Formula, Symmetry, Case, Functional, Remark, Result
K3NaTc2O8, C2/m, -, r2SCAN, -, calculated band gap 0.1 eV
CdK3Cs3Cl8, "R-3m, no. 166", -, r2SCAN+rVV10 shifted to the HSE06 gap, -, refractive index in the long-wavelength limit 1.57; electronic dielectric constant 2.48; RI at 589 nm 1.59; long-wavelength Δn 0.008; birefringence (λ = 589 nm) 0.009; Abbe number (νd) 45
NiGa2O4, P4122, -, r2SCAN+U, -, effective mass of holes in the a–b plane 9.0 m0; effective mass of holes in the c direction 2.4 m0
ScMgCuGa, F-43m, -, r2SCAN, -, electronic density of states at the Fermi level N(EF) 0.32 per eV per atom
Ir3Sc5, "C2/m, no. 12", 193Ir Mössbauer resonance, r2SCAN, -, average isomer shift relative to Ir metal 2.41 mm/s
spinel CdHo2S4, -, -, r2SCAN+rVV10, -, mean atoms-in-molecules (AIM) basin volume for Ho 15.0 Å³; mean atoms-in-molecules (AIM) basin volume for Cd 21.0 Å³; mean atoms-in-molecules (AIM) basin volume for S 30.5 Å³
CrNaF4, "P21/c, no. 14", -, r2SCAN+U, -, Cr–F nearest-neighbor distance 1.87 Å; Na–F nearest-neighbor distance 2.21 Å
Ga4Mg2La, "Immm, no. 71", -, r2SCAN, "metallic, and in good metals electrons carry most of the heat", bulk/shear modulus ratio 1.65; P-wave velocity VP 4.68 km/s; transverse acoustic velocity 2.71 km/s; average sound velocity 3.01 km/s; ΘD 321 K; amorphous limit of the lattice thermal conductivity 0.72 W/m·K